Calculated properties

| Formula | Space group | Case | Method | Remark | V/N [Å3/atom] |
|---|---|---|---|---|---|
| SrCaSc2As2O2 | Pm | - | DFT-PBEsol | doubtful: it relaxed to a cell whose proportions differ from the given one's by over 8% | 21.3 |
| ordered Bi2Te0.75S2.25 | Pm | - | HSE06+D3(BJ) | - | 25.8 |
| double perovskite NaLa2TaO6 | - | (010) in-plane biaxial strain of -1.6% | DFT-r2SCAN | - | 13.6 |
| SrAg2GaAl | Imm2 | - | rev-vdW-DF2 | - | 22.0 |